When Al(CH3CH(CH2)CH3)I adsorbed on Al-terminated D023-ZrAl3(110) is calculated with rev-vdW-DF2, the closest Al(ads)–Zr(surf) contact is 2.79 angstrom, the minimum Al-Al bond length between adsorbate and surface is 2.87 angstrom, the closest I(ads)–Al(surf) contact is 2.77 angstrom, the aluminum–carbon bond length in the adsorbate is 1.99 angstrom, the d_max(C-C) within the adsorbate is 1.54 angstrom and the aluminum–iodine bond length in the adsorbate is 2.85 angstrom.